HSE06+D3 gives tetragonal CsPb₂Br₅ a net magnetization of 0.00 μ_B/atom. r2SCAN+rVV10 gives InNbCl₆ in P312, no. 149 a ΔEf of -1.45 eV atom⁻¹. linear response in PBEsol gives ScRhBi in F-43m an electron-phonon coupling constant λ of 0.44. r2SCAN gives Nb₁₂SnGeSb₂ in Fm3̄, no. 202 a shear modulus G of 68 GPa and an elastic modulus of 182 GPa.